- triclinic ordered BaSe1.5S0.5 (space group P1): r2SCAN+rVV10 and r2SCAN (remark: signs depend on the cell's orientation) piezoelectric coefficient e21 0.01 C/m2, piezoelectric coefficient e22 0.07 C/m2, piezoelectric coefficient e23 0.01 C/m2, piezoelectric coefficient e24 0.02 C/m2, piezoelectric coefficient e25 0.03 C/m2, piezoelectric coefficient e26 -0.03 C/m2